Simulation summary

ordered Mg0.75Cd0.25O (#47) | PBEsol | heat of formation: -2.3 eV atom⁻¹
Sc2SbSe (R3m) | PBEsol+SOC | DOS near EF (about ±0.2 eV): 0.673 states/eV per atom | mean magnitude of the group velocity on the Fermi surface: 2.843 10⁵ m/s
Sn3SeS5 (#156) | r²SCAN+D3(BJ) | frequency of the lowest Γ-point optical mode (negative values denote imaginary frequencies): 21.33 cm⁻¹
SnRu2Zr (#225), +1% (001) biaxial strain | r2SCAN | computed band-gap energy: 0.0 eV